DFT results

Cu(P(CH3)3)(acac) adsorbed on Al-terminated θ-CuAl2(001) precovered with 8.2 O per nm², 1.83 nm² cell, acac: acetylacetonate | rev-vdW-DF2 (remark: the surface itself rearranges; the layer rearranges into a lower form than its reference; it may split as it lands; the search may have missed a lower arrangement of the layer) | shortest Cu–Al bond length between adsorbate and surface 2.38 Å | nearest-neighbor distance from adsorbate Cu to surface Cu 2.63 Å | shortest O–Al bond length between adsorbate and surface 1.79 Å | shortest C–Al bond length between adsorbate and surface 2.06 Å | maximum C-C bond length within the adsorbate 1.54 Å | maximum Cu–O bond distance in the adsorbate 2.15 Å